Computed values

1. orthorhombic Cd$_{3}$S$_{3}$SeZn (space group Amm2, #38), Al on the Zn site (Al$_{Zn}$), 1/4 substitution: HSE06 computed largest eigenvalue gap in the neighborhood of the Fermi level 1.601 eV, computed highest occupied to lowest unoccupied eigenvalue gap 0.000 eV